Sc2Se3 (space group R-3m)
functional: r2SCAN+D3(BJ)
cell volume per atom: 24.0 Å³ per atom

NaTaN₂ (space group #122), neutral Taᵢ defect, calculated in a cell of 32 atoms
functional: DFT-PBEsol
remark: doubtful: the moment doesn't fit the electron count, so bands are partly filled on this k-mesh
net spin magnetisation per cell: 0.557 μ_B
largest local magnetic moment (spin contribution): 0.057 μ_B

HfPt₂Cu (space group #59)
functional: MACE-MPA-0 (machine-learned potential)
formation energy per atom: -0.88 eV per atom

RuRh₅Pd₂ (space group #139), neutral Pd_{Rh} defect (next to 4 Pd, 6 Rh and 2 Ru), calculated in a cell of 32 atoms
functional: DFT-HSE06
D(E) averaged from about 0.4 eV below to about 0.4 eV above E_F: 0.948 states/eV per atom

VMo₃Ga₂C₂ (space group #156)
functional: DFT-HSE06
remark: doubtful: it includes the strain energy of another functional's geometry
formation energy per atom: -0.27 eV per atom

Sr₄O₃F₂(001) surface (space group #12), 15.3-Å-thick slab
functional: DFT-HSE06
calculated lowest direct band-gap energy E_dir: 4.509 eV

ordered InP₀.₅As₀.₅ (space group #8), neutral Vac_{P} defect (site 2 of 4), calculated in a cell of 32 atoms
functional: DFT-PBEsol
calculated gap between the highest occupied and lowest unoccupied levels: 0.000 eV

Ag₈Cu(0001) surface (space group #162), 20.8-Å-thick slab
functional: HSE03
remark: doubtful: it includes the strain energy of another functional's geometry
surface energy: 0.76 J/m^2

CaMg₂Cu₂, (010) thin film, ~9 Å thick, indexed on the ordered crystal's axes, outermost Mg replaced by Cd
functional: DFT-PBEsol
work function φ: 3.42 eV

Ca6AgGa5 (space group Cmmm)
functional: HSEsol
calculated band gap: 0.00 eV

La₂Au₃GaAl₄ (space group #21), Lu_{La} defect, on 1 of 6 sublattice sites
functional: DFT-r2SCAN
ΔE_sub: 0.91 eV

La₂Cu₃Al(10-10) surface (space group #194), 4.8-Å-thick slab
functional: DFT-HSE06
remark: doubtful: it includes the strain energy of another functional's geometry
surface energy: 0.93 J/m^2

HfVPd₃Te₁₀ (space group #1), neutral Va_{Te} defect (site 9 of 10), 30-atom supercell, referenced to the pure elements
functional: DFT-HSE06
remark: doubtful: it includes the strain energy of another functional's geometry
defect formation enthalpy ΔH_f: 1.29 eV

ordered Sn₀.₇₅Si₀.₂₅O₂ (space group #71), neutral Oᵢ defect, calculated in a cell of 36 atoms
functional: DFT-HSE06
calculated widest gap in the density of states around E_F: 3.509 eV
calculated gap between the highest occupied and lowest unoccupied levels: 3.509 eV

Si₄C (space group #44)
functional: DFT-r2SCAN
a-axis lattice constant: 3.502 Å
b: 17.64 Å
c: 5.047 Å

BaAuGe (space group #198), Cd_{Au} defect, on 1 of 8 sublattice sites
functional: DFT-r2SCAN
ΔE_sub: 0.85 eV

ordered In₀.₆Al₀.₄As₀.₂Sb₀.₈(100) surface (space group #5), 5.0-Å-thick slab
functional: DFT-HSE06
surface energy: 0.72 J/m^2

Ca₂RhIn₃ (space group #166), Sr_{Ca} defect, on 1 of 8 sublattice sites
functional: r2SCAN+D3(BJ)
ΔE_sub: 0.23 eV

Mg₃Nb₆O₁₁ (space group #164), Rh_{Mg} defect (4-fold site), on 1 of 6 sublattice sites
functional: PBEsol+DMFT
largest local d moment surviving at long times in the paramagnet: 2.616 μ_B
highest instantaneous on-site magnetic moment of the d electrons: 2.692 μ_B

SrLaIr₄Ge₄ (space group #123)
functional: DFT (LDA)
D(E) averaged from about 0.4 eV below to about 0.4 eV above E_F: 0.392 states/eV per atom

CsNaZnS₂(001) surface (space group #15), 8.2-Å-thick slab
functional: mTASK
remark: doubtful
calculated band gap: 4.26 eV

ZrMnPt₂(100) surface (space group #139), 10.0-Å-thick slab
functional: DFT-r2SCAN
average nearest-neighbour interatomic distance: 2.770 Å
film thickness measured between the outermost atomic centers: 8.921 Å
shortest interatomic distance: 2.672 Å

SrMgIrO₆(11-20) surface (space group #149), 5.2-Å-thick slab
functional: DFT-HSE06
remark: doubtful: it includes the strain energy of another functional's geometry
surface energy: 0.57 J/m^2

CsInVCl₆(11-20) surface (space group #149), 6.5-Å-thick slab
functional: HISS
remark: not the ground state
total magnetic moment per atom: 0.33 Bohr magnetons per atom